Sb8SeS11 in Pm, no. 6 | PBE+D3(BJ) | conduction-band effective mass: 0.48 mₑ